First-principles data

Formula & Space group & Case & Functional & Remark & Result \\
\hline
BiScCa2O6 & Fm-3m, #225 & - & TM & - & formation energy -2.40 eV/atom \\
Nb2ZrSi2C5 & P3m1, #156 & - & DFT-r2SCAN & - & formation energy -0.06 eV/atom \\
Ga6InN4As3 & R3m, #160 & (0001) biaxial strain, ε = -1% & rev-vdW-DF2 & - & DOS within ~0.4 eV of EF 0.117 states/eV per atom \\
6R-TaSe2 & - & (0001) biaxial strain, ε = +0.5% & BEEF-vdW & - & DOS within ~0.2 eV of EF 0.637 states/eV per atom \\
LaZr2Pb & Cmcm & on the lattice of LaZr2Sn & MACE-MPA-0 (machine-learned potential) & - & bulk modulus B 67 GPa \\
W5TaNi2 & P-4m2 & - & PET-OMat-S (machine-learned potential) & without LO-TO splitting & highest Γ-point phonon frequency 284 cm^-1 \\
Sc3AlO & Pm-3m & - & DFT-r2SCAN & - & ν (Hill average) 0.239; longitudinal wave velocity of the polycrystalline aggregate 7.560 km/s; S-wave velocity of the polycrystalline material 4.426 km/s; θD from elastic constants 570.3 K \\
NbZrRuN2 & R3m, #160 & under uniaxial strain of -3% in the [0001] direction & TM & - & calculated energy band gap 0.00 eV \\